Computed values

Calculations on a (10$\bar{1}$0) slab of lanthanum platinum palladium silicide LaPt$_2$PdSi$_2$ (P$\bar{3}$m1) (10.9 Å film) with DFT-HSE06 yield a work function of 4.55 eV. With DFT-PBEsol, we obtain for a (110) slab of ScZrRuFe intermetallic (F$\bar{4}$3m) (8.9 Å film) a work function of 4.20 eV. With DFT-PBEsol, we obtain for a (10$\bar{1}$1) slab of barium copper phosphide BaCu$_4$P$_2$ (R$\bar{3}$m) (6.9 Å film) (remark: doubtful: the cells may differ in a second way, such as a distortion that only some of them made, so their differences needn't come from the stated change) a work function of 1.59 eV. Calculations on a (100) slab of Hf$_8$Sn intermetallic (I4/mmm) (9.5 Å film) with DFT-r2SCAN yield a work function of 3.56 eV. Calculations on the (11-20) surface of TiAuAl (P63/mmc) (8.8 Å film) with MGGAC yield a work function of 4.69 eV. Calculations on a (100) slab of BaPt$_2$Al$_2$ intermetallic (P4/nmm) (4.4 Å film) with r²SCAN+SOC yield a work function of 3.01 eV. Calculations on a (110) slab of Zr$_2$NbAg intermetallic (P4/mmm) (4.8 Å film) with DFT-PBEsol yield a work function of 3.98 eV. Calculations on a $\mathrm{Cl_{O}}$ center (1-fold site) in a sheet of CuSO$_4$ (copper sulfate) (1 in 16) with r²SCAN+D3(BJ)-ATM (remark: not the ground state; doubtful) yield a work function of 6.23 eV.